We ran DFT-r2SCAN on a neutral Al vacancy in Hf3AlC2 MAX phase (space group P63/mmc) (Al-rich) and found that its formation enthalpy is 2.86 eV.